Simulation summary

Within MEAM (force field), titanium aluminide (TiAl) [No. 129] ([100] axis strained uniaxially by -1%) is found to have a lowest optical-branch frequency at the BZ center (negative for an imaginary mode) of 91.23 cm⁻¹.